Ba8 O24 Pt1 Ti7 [P3m1, trigonal], spin polarisation off; r²SCAN; volume 13 Å^3/atom